DFT results

Q: What does r2SCAN+U give for Sr4Ca3MnO8 (R-3m)?
A: The c<sub>V</sub>(298 K) is 0.533 J g⁻¹ K⁻¹.

Task: estimate the r2SCAN+rVV10 result for orthorhombic CsSm<sub>2</sub>Ag<sub>3</sub>Te<sub>5</sub> (Cmcm, no. 63).
Answer: c<sub>V</sub>(298 K) 0.193 J g⁻¹ K⁻¹

Task: estimate the r2SCAN result for CdAl4P4Se (R3m).
Answer: c<sub>V</sub>(298 K) 0.502 J g⁻¹ K⁻¹

Task: estimate the r2SCAN+U result for orthorhombic Nd<sub>3</sub>FeO<sub>6</sub> (Cmc2<sub>1</sub>, no. 36).
Answer: c<sub>V</sub>(298 K) 0.347 J g⁻¹ K⁻¹